Computed values

| crystal | symmetry | system | experimental value | functional | remark | result |
|---|---|---|---|---|---|---|
| titanite-type CaGe2O5 | C2/c | Na substituting for Ca, 1 in 4 | - | HISS | - | theoretical gap between filled and empty levels 3.507 eV; net spin moment of the cell 1 μB; largest spin moment on one atom 0.842 μB |
| monoclinic InGa$_5$Al$_2$N$_2$P$_6$ | Cm, #8 | - | - | DFT-HSE06 | doubtful: it includes the strain energy of another functional's geometry | energy of mixing from Ga3AlNP3 and In3AlNP3 in the R3m structure 26.55 meV/atom |
| Sc$_2$FeCo$_3$ | - | film with its surfaces parallel to the (10$\bar{1}$0) planes, approximately 8 Å thick, indexed in the ordered unit cell, with Nb on the outermost Sc sites | - | DFT-HSE06 | doubtful | work function 4.2 eV |
| CuInSn | - | (101) film, about 11 Å thick ({111} on the underlying cubic axes), with Au for the outermost In | - | v2-sregTM | - | density of states within about 0.2 eV of the Fermi level 0.472 states/eV per atom |
| Fe3Co2Ni2 | R3m | - | - | DFT-r2SCAN | - | formation energy 0.0 eV per atom |
| (11$\bar{2}$0)-oriented rhombohedral Y$_2$GaTe surface | R$\bar{3}$m, #166 | t$_{film}$ = 10.1 Å | - | DFT-r2SCAN | - | work function 3.2 eV |
| Pd$_2$Te$_2$SeS | - | 2D sheet | - | HSE06+D3(BJ) | doubtful | work function 6.1 eV |
| tetragonal Ti$_3$GaC | P4/mbm, #127 | - | - | DFT-PBEsol | - | density of states within about 0.2 eV of the Fermi level 0.603 states/eV per atom; shear modulus (Hill average) 99.31 GPa; Young's modulus (Hill average) 248.4 GPa; elastic constant C11 290.6 GPa; elastic constant C12 101.9 GPa; elastic constant C13 99.01 GPa |
| Ta$_8$Zn | - | film with its surfaces parallel to the (110) planes, ca. 14 Å thick, outermost tantalum exchanged for niobium | - | HISS | - | theoretical band gap 0.0 eV |
| Ta2Ti3Pt3 | Cmmm | - | - | vdW-DF3-opt2 | - | density of states within about 0.4 eV of the Fermi level 1.029 states/eV per atom |
| InGaSTe | - | neutral Te-on-S antisite in a sheet, 36-atom cell | - | HISS | doubtful | ionization energy 6.6 eV |
| B2 TiCo | Pm$\bar{3}$m, #221 | - | a = 2.986 Å (CsCl type) | DFT-r2SCAN | - | lattice constant a 2.989 Å |
| Mn2ZrGe2 | I4/mmm | (100) surface, 5.6 Å film | - | DFT-HSE06 | doubtful: it includes the strain energy of another functional's geometry | surface energy 1.3 J/m² |
| trigonal Zr$_3$IrGa$_5$ | P31m, #157 | V$_{Ga}$[0] (12-fold site), 27 atoms per supercell, pure elements as reference | - | DFT-r2SCAN | - | formation energy 1.8 eV |
| Ti6Ni2N | C2/m | (100) surface, 20.1 Å film | - | DFT-PBEsol | - | density of states within about 0.2 eV of the Fermi level 1.059 states/eV per atom |
| (100)-oriented tetragonal MgLaPd$_2$Al surface | P4/nmm, #129 | t$_{film}$ = 12.8 Å | - | DFT-PBEsol | - | work function 3.5 eV |